Calculated properties

With r2SCANh, we obtain for CaCuAlN2 [P2/m, #10] a volume of 12 Å3/atom.
Calculations on YPtGe [P63/mmc, #194] with r2SCAN meta-GGA yield a volume of 20 Å3/atom.